DFT results

We ran PET-OMAD-S (machine-learned potential) on B substituting for Zn in Cs3ZnH5 in I4/mcm (1 in 4) and found that its energy of substitution is -0.89 eV. When the (11-20) surface of Sc4HfAl2 in R-3m (9.6 Å film) is calculated with SevenNet-l3i5 (machine-learned potential), the surface energy per unit area is 1.05 J/m2.